First-principles data

We ran RPBE//rev-vdW-DF2 on the reaction CH2OH* → HCHO* + H* on Ni(111) (remark: not checked against measurements) and found that its ΔE of reaction with adsorbates at infinite separation is -0.33 eV. We ran ωB97M-V//r2SCAN+rVV10 on the reaction AsH3 → AsH2* + H* (with the H going to the surface's O) on amorphous Al2O3 with 7.2 OH per nm² (1.11 nm² cell) (remark: not checked against measurements; one patch of a glass that a learned potential made; the slab has a lower form) and found that its ΔE_rxn (separated reactants → adsorbed products, surface annealed) is -0.12 eV. We ran r2SCAN+rVV10//rev-vdW-DF2 on cyclo[CH(SiI)CHCHCHCH]* → cyclo[CH(Si)CHCHCHCH]* + I* on CsCl-type RuSi(110) with mixed Ru/Si termination (remark: not checked against measurements) and found that its ΔE of reaction with adsorbates at infinite separation is 0.08 eV. When MoO2(NH)Cl* → MoO2Cl* + NH* on the Mo/N-terminated β-Mo2N(001) surface is calculated with RPBE//rev-vdW-DF2 (remark: this method puts whole depositions too far uphill; the program warned about an electronic state), the ΔE of reaction with adsorbates at infinite separation is 0.09 eV. When the surface reaction Ti(NH2)I3(ads) + H(ads) → Ti(NH2)I2(ads) + HI(ads) on N/Ti-terminated TiN(100) is calculated with rev-vdW-DF2 (remark: this method puts whole depositions too far uphill), the ΔE of reaction with adsorbates at infinite separation is 1.91 eV. When the reaction butanal → butanal* (bound by its C and its O) on amorphous HfO2 with 6.7 OH per nm² (1.19 nm² cell) is calculated with ωB97M-V//r2SCAN+rVV10 (remark: not checked against measurements; one patch of a glass that a learned potential made), the reaction energy to the adsorbed products, relative to the separated reactants is -0.93 eV. When MoO(acac)* → MoO* + acac* on Mo(111) (acac: acetylacetonate) is calculated with r2SCAN+rVV10//rev-vdW-DF2 (remark: this method puts whole depositions too far uphill), the ΔE of reaction with adsorbates at infinite separation is 0.03 eV. When the reaction CH2CCH2* → CH2CCH* + H* on Al/Ir-terminated IrAl(110) is calculated with optB88-vdW//rev-vdW-DF2 (remark: not checked against measurements), the ΔE of reaction with adsorbates at infinite separation is -0.57 eV. We ran ωB97M-V//r2SCAN+rVV10 on the reaction NH2* + Hhfac → hfac* + NH3 (Hhfac = hexafluoroacetylacetone (enol)) on amorphous Si3N4 with 4.3×10¹⁴ cm⁻² NH2 and 4.3×10¹⁴ cm⁻² NH (1.16 nm² cell) (remark: not checked against measurements; its edge-sharing tetrahedra may be unusually reactive; one patch of a glass that a learned potential made; the slab has a lower form) and found that its reaction energy to the adsorbed products, relative to the separated reactants is -0.87 eV, its reaction energy to the fully separated products, referenced to the separated reactants is -0.79 eV and its E_des of the gaseous product is 0.08 eV. We ran rev-vdW-DF2 on the bond scission of adsorbed NH2N that gives NHN* and H* on ruthenium (0001) (remark: not checked against measurements) and found that its ΔE of reaction with adsorbates at infinite separation is 0.01 eV. We ran HSE06-D3(BJ)//r2SCAN+rVV10 on the reaction WCl5 → WCl4* + Cl* on amorphous SiO2 surface bearing 4.1 OH groups per nm² (1.45 nm² cell) (remark: not checked against measurements; one patch of a glass that a learned potential made; the slab has a lower form) and found that its reaction energy to the adsorbed products, relative to the separated reactants is -1.45 eV. We ran HSE06-D3(BJ)//r2SCAN+rVV10 on the etch step SF4(g) → F (on 2 Sr) + F (on 3 Sr and 1 Ti) + SF2 (on 2 O and 2 Sr) (SF4 breaking its S-F bond) on pristine tetragonal SrTiO3(001) with SrO termination (1.21 nm² cell) (remark: not checked against measurements) and found that its ΔE_rxn (separated reactants → product) is -4.77 eV. When CCCC* dissociation to 2 C2* on the Co/Si termination of CoSi(100) is calculated with rev-vdW-DF2 (remark: not checked against measurements), the ΔE of reaction with adsorbates at infinite separation is -0.18 eV. We ran optB88-vdW//rev-vdW-DF2 on the splitting of cyclo[CH(SiI2)CHCHCHCH] into cyclo[CH(SiI)CHCHCHCH] and atomic iodine on silicon-terminated IrSi(011) (all species adsorbed, axes b < a < c) (remark: not checked against measurements) and found that its ΔE of reaction with adsorbates at infinite separation is -0.01 eV. When the reaction HiPr-amd* → iPr-amd* + H* on Al/Ni-terminated NiAl(110) (HiPr-amd: N,N'-diisopropylacetamidine, iPr-amd: N,N'-diisopropylacetamidinate) is calculated with optB88-vdW//rev-vdW-DF2 (remark: not checked against measurements), the ΔE of reaction with adsorbates at infinite separation is -0.17 eV. We ran RPBE//rev-vdW-DF2 on the elementary step Mo(CO)5* + * → Mo(CO)4* + CO* on tetragonal MoSi2(112) with Si termination (remark: this method puts whole depositions too far uphill) and found that its ΔE of reaction with adsorbates at infinite separation is 0.12 eV. When the reaction Ta(N(CH3)2)3(NH)* + H* → Ta(N(CH3)2)2(NH)* + HN(CH3)2* on N-terminated ε-TaN(10-11) is calculated with optB88-vdW//rev-vdW-DF2 (remark: this method puts whole depositions too far uphill), the ΔE of reaction with adsorbates at infinite separation is 0.00 eV. When the reaction Ti(N(CH3)2)3(Cp)* + H* → Ti(N(CH3)2)2(Cp)* + HN(CH3)2* on Al-terminated Al3Ti(110) is calculated with optB88-vdW//rev-vdW-DF2 (remark: this method puts whole depositions too far uphill), the ΔE of reaction with adsorbates at infinite separation is -1.27 eV. We ran HSE06-D3(BJ)//r2SCAN+rVV10 on the reaction O-H* + Ru(EtCp)(NC4H4) → O-Ru(EtCp)* + pyrrole (Ru(EtCp)(NC4H4) = (ethylcyclopentadienyl)(pyrrolyl)ruthenium) on amorphous TiO2 surface bearing 4.1 OH groups per nm² (1.46 nm² cell) (remark: not checked against measurements; one patch of a glass that a learned potential made) and found that its reaction energy to the adsorbed products, relative to the separated reactants is -1.48 eV, its reaction energy to the fully separated products, referenced to the separated reactants is -0.54 eV, its overall energy change from isolated reactants to isolated products (with annealing of the surface) is -0.78 eV and its E_des of the gaseous product is 0.95 eV. We ran rev-vdW-DF2 on Ti(CH3)Cl3* → Ti(CH3)Cl2* + Cl* on C49 TiSi2(021) (Si-terminated, a < c < b setting) (remark: this method puts whole depositions too far uphill; the surface itself rearranges) and found that its ΔE of reaction with adsorbates at infinite separation is -1.47 eV. We ran optB88-vdW//rev-vdW-DF2 on AlH3(N(CH3)3)(ads) → AlH3(ads) + N(CH3)3(ads) on Al3Sc(111) (Al/Sc-terminated) (remark: this method puts whole depositions too far uphill) and found that its ΔE of reaction with adsorbates at infinite separation is -0.02 eV. When the reaction CH2CO* → CH2* + CO* on Pt(111) is calculated with rev-vdW-DF2 (remark: not checked against measurements), the ΔE of reaction with adsorbates at infinite separation is -0.44 eV. We ran optB88-vdW//rev-vdW-DF2 on the reaction CH3F* → CH3* + F* on Si-terminated TaSi2(10-12) (remark: not checked against measurements) and found that its ΔE of reaction with adsorbates at infinite separation is -2.06 eV. We ran rev-vdW-DF2//r2SCAN+rVV10 on the reaction SiH2Cl* → SiHCl* + H* (decomposition of an adsorbed fragment; the group's H moves to a surface Si atom that is three or more bonds from its site, and its Si atom bonds to a surface Si atom that is two bonds from its site) at the two atoms of one dimer (Ge-SiH2Cl and Ge-Cl) on otherwise uncovered silicon (001) surface with 2×1 periodicity (2.36 nm² cell) (remark: not checked against measurements; other bonds change too) and found that its ΔrE is -0.79 eV. When the etch step (*Ge)(*Si)SiCl2 → the surface without it + SiCl2(g) (SiCl2 leaving; once the site has reacted with 1 Cl2; Ge in place of one of the site's Si neighbours) on Si(100)-(2×1), with one Cl on each dimer atom (1.18 nm² cell) is calculated with rev-vdW-DF2//r2SCAN+rVV10 (remark: r2SCAN+rVV10 missed its lab check on desorption; includes the strain of a crowded layer), the net reaction energy after product desorption is 1.03 eV. We ran HSE06-D3(BJ)//r2SCAN+rVV10 on the reaction SiMe3(NMe2) → SiMe3* + NMe2* (SiMe3(NMe2) = (dimethylamino)trimethylsilane) on hydroxylated wz-ZnO(0001) slab with a bridging OH surface density of 5.6 nm⁻² (1.08 nm² cell) (remark: not checked against measurements; other bonds change too; the polar slab has an unscreened field) and found that its ΔE_rxn (separated reactants → adsorbed products, surface annealed) is -2.00 eV. When the reaction Si-O + H2O → Si-OH + H-O of one molecule with one Si-O bond in amorphous phase of MgSiO3 (at one 1.6 Å bond picked for a low transition state, with the attacked Si bonded to 4 O, and the leaving O to 1 Si and 3 Mg at angles of 116°, 118° and 139° to the bond) is calculated with r2SCAN on r2SCAN+rVV10 geometries (remark: the same calculation in r2SCAN+rVV10 missed its lab check on reaction energies; a learned potential made the glass; other bonds change too; the search is unsure in glasses with a metal; the attacked bond doesn't fully break; counted from a lower form of the glass), the reaction energy relative to the gas-phase molecule and the pristine glass (negative = exothermic) is 0.02 eV. We ran r2SCAN+rVV10//rev-vdW-DF2 on the reaction CHCC* → CCC* + H* on Al-terminated Al3Ta(110) (remark: not checked against measurements) and found that its ΔE of reaction with adsorbates at infinite separation is 0.42 eV. When the reaction Br* + H* → HBr(g) (recombinative desorption) at two bonded surface atoms (Ge-Br and Sn-H) on otherwise H-covered Ge(110) (1.36 nm² cell) is calculated with rev-vdW-DF2//r2SCAN+rVV10 (remark: not checked against measurements), the reaction energy including product desorption is 1.41 eV, the energy change of reaction up to the adsorbed products is 1.18 eV and the desorption energy of the gas-phase product is 0.23 eV. We ran rev-vdW-DF2 on r2SCAN+rVV10 geometries on the reaction Si-N + NH3 → Si-NH2 + H-N of one molecule with one Si-N bond in amorphous hydrogenated silicon carbonitride (a-SiCN:H) containing 21 at.% hydrogen (Si46N32C26H28 model) (at one 1.73 Å bond picked as typical, with the attacked Si bonded to 1 H, 2 N and 1 C, and the leaving N to 3 Si at angles of 123° and 126° to the bond) (remark: the same calculation in r2SCAN+rVV10 missed its lab check on reaction energies; the glass is a bond-switching model; other bonds change too; this glass's gap and easiest reactions may be those of defects; the attacked bond doesn't fully break) and found that its reaction energy relative to the gas-phase molecule and the pristine glass (negative = exothermic) is 1.74 eV. When the reaction SiH3(NiPr2) → SiH2(NiPr2)* + H* (SiH3(NiPr2) = (diisopropylamino)silane) on Cu(111) (clean surface) (0.88 nm² cell) is calculated with r2SCAN+rVV10 (remark: not checked against measurements), the ΔE_rxn (separated reactants → adsorbed products, surface annealed) is -1.70 eV. We ran HSE06-D3(BJ)//r2SCAN+rVV10 on the reaction O-H* + HfCp(NMe2)3 → O-Hf(NMe2)3* + CpH (HfCp(NMe2)3 = (cyclopentadienyl)tris(dimethylamido)hafnium) on amorphous Si2N2O with 1.7 NH2, 3.4 OH and 3.4 NH per nm² (1.18 nm² cell) (remark: not checked against measurements; its edge-sharing tetrahedra may be unusually reactive; one patch of a glass that a learned potential made; the slab has a lower form) and found that its reaction energy to the fully separated products, referenced to the separated reactants is -0.84 eV.